Calculated properties

1. ordered InP0.25Sb0.75 in No. 25, under uniaxial strain of +3.6% in the [001] direction, other dimensions fixed: DFT-PBEsol mean distance to the nearest neighbour 2.721 Å, shortest distance from Sb to its first shell of neighbours 2.823 Å, longest distance from Sb to its first shell of neighbours 2.878 Å
2. intermetallic LiPt4Au2Cd in No. 47, ε_biax = +2.4% in the (001) plane, all other strains zero: DFT (LDA) mean distance to the nearest neighbour 2.787 Å, shortest distance from Pt to its first shell of neighbours 2.759 Å, longest distance from Pt to its first shell of neighbours 2.883 Å
3. lanthanum carbide LaC2 in No. 139, keeping the YC2 lattice: DFT-PBEsol mean distance to the nearest neighbour 1.664 Å, mean distance from the La site to its 10 nearest neighbours 2.600 Å
4. WNbSSe3, sheet: DFT-PBEsol mean distance to the nearest neighbour 2.479 Å, height between the outermost atoms 3.384 Å, lattice constant a 3.321 Å, lattice constant b 5.759 Å, mean distance from the Nb site to its 6 nearest neighbours 2.548 Å
5. Si3C5, two-dimensional (2D) nanosheet, biaxially strained in plane by +0.8%: DFT-PBE mean distance to the nearest neighbour 1.598 Å, height between the outermost atoms 3.183 Å, shortest distance from C to its first shell of neighbours 1.374 Å, longest distance from C to its first shell of neighbours 1.744 Å
6. NaSbBr4, two-dimensional (2D) nanosheet, keeping the AgSbBr4 lattice: DFT-PBEsol mean distance to the nearest neighbour 2.806 Å, height between the outermost atoms 3.341 Å, mean distance from the Na site to its 6 nearest neighbours 2.918 Å
7. Ba2TiSnO6 in P4/mmm, -2.4% biaxial strain in the (100) plane, other dimensions held: DFT-PBE mean distance to the nearest neighbour 2.152 Å, shortest distance from Ba to its first shell of neighbours 2.796 Å, longest distance from Ba to its first shell of neighbours 2.911 Å
8. Ta3Nb2Ru5 in P2/m, +4.5% shear strain between [001] and [010]: DFT-PBE mean distance to the nearest neighbour 2.626 Å, shortest distance from Nb to its first shell of neighbours 2.665 Å, longest distance from Nb to its first shell of neighbours 3.082 Å
9. intermetallic Ag5NiSn2 in No. 25, under +6.75% shear between [001] and [010]: DFT-PBEsol mean distance to the nearest neighbour 2.775 Å, shortest distance from Ag to its first shell of neighbours 2.778 Å, longest distance from Ag to its first shell of neighbours 3.176 Å
10. calcium cadmium oxide CaCdO2 in No. 123, keeping the CaCuO2 lattice: DFT-PBE mean distance to the nearest neighbour 2.089 Å, mean distance from the Cd site to its 4 nearest neighbours 1.945 Å
11. yttrium gallium aluminum nitride YGaAlN3 in No. 156, keeping the YScAlN3 lattice: DFT-PBE mean distance to the nearest neighbour 2.216 Å, mean distance from the Ga site to its 6 nearest neighbours 2.236 Å
12. rubidium bromide RbBr in No. 225, keeping the KBr lattice: DFT-PBE mean distance to the nearest neighbour 3.354 Å, mean distance from the Rb site to its 6 nearest neighbours 3.354 Å
13. intermetallic FeMnNi in No. 42, under uniaxial strain of +2% in the [100] direction, other dimensions fixed: DFT-PBE mean distance to the nearest neighbour 2.495 Å, shortest distance from Fe to its first shell of neighbours 2.483 Å, longest distance from Fe to its first shell of neighbours 2.524 Å
14. VSiC2 in No. 156, keeping the NbSiC2 lattice: DFT-r2SCAN mean distance to the nearest neighbour 1.977 Å, mean distance from the V site to its 4 nearest neighbours 2.022 Å
15. NbW3S7Se in No. 156, under uniaxial strain of +2% in the [1-100] direction, other dimensions fixed: PBE+D3(BJ) mean distance to the nearest neighbour 2.434 Å, shortest distance from S to its first shell of neighbours 2.411 Å, longest distance from S to its first shell of neighbours 2.458 Å
16. cobalt aluminum germanide Co4AlGe in No. 187, keeping the Co4InGe lattice: DFT-PBE mean distance to the nearest neighbour 2.441 Å, mean distance from the Al site to its 11 nearest neighbours 2.608 Å